Simulation summary

Task: estimate the DFT-r2SCAN result for GaMo4Se4S4 (F-43m, no. 216).
Answer: calculated smallest direct gap 0.36 eV

Task: estimate the DFT-r2SCAN result for MgAl2SiN4 (Pmn21).
Answer: V/N 10 A^3/atom